First-principles data

* glassy InGaZnO4, O atom (bonded to 1 In, 1 Ga and 2 Zn; 3.04 Å from the defect) at an O vacancy holding one H (charge -1; as H on metal; the missing O was bonded to 1 In, 1 Ga and 1 Zn; nearest metals In at 1.9 Å, Ga at 2.1 Å, Zn at 2.1 Å, Ga at 2.8 Å and Ga at 3.2 Å): r²SCAN (remark: such values missed their lab check; a learned potential made the glass; it may ionize in a larger cell; metals trap two of the electrons, and in HSE06 such forms are almost never as stable as charge +1) C_Q(¹⁷O) -3.05 MHz, ηQ 0.49
* H2O(ads) → OH(ads) + H(ads) on Mo(110) at a CH2CHCH2 precoverage of 2.7 nm⁻², 1.12 nm² cell: harmonic transition-state theory on RPBE//rev-vdW-DF2 (remark: any barrier to entering the layer is left out) log10 of the reactive sticking coefficient at 300 °C, neglecting site blocking by the layer -4.6
* α-cristobalite SiO2(101) with 4.9 single silanols per nm², band of the torsion of OH bonded to Si (2 modes per cell) at the reacting site before the step Hf-O-H* + ZrCl4 → Hf-O-ZrCl3* + HCl (earlier: HfCl4 binds at O-H and loses Cl as HCl, then H2O replaces the grafted group's Cl with OH, releasing HCl (three times)), 1.6 nm² cell: rev-vdW-DF2 (remark: not checked against measurements) IR band intensity per simulation cell (electric field along the surface normal) 30 km/mol
* aqueous deprotonation step [TaOF3(OH)(H2O)]⁻ → [TaOF3(OH)2]²⁻ + H⁺: ωB97M-V/SMD//B3LYP-D4 with no outer waters and a literature proton hydration energy (remark: this method missed its lab check; the method's mean absolute error on like measurements is 4.1 log units) pK_a at 25 °C 8.7, ΔrG° at 25 °C 49.6 kJ mol⁻¹